First-principles data

Task: estimate the RPA@r²SCAN result for CsBC (#187) (remark: doubtful: it includes the strain energy of another functional's geometry).
Answer: heat of formation 0.65 eV/atom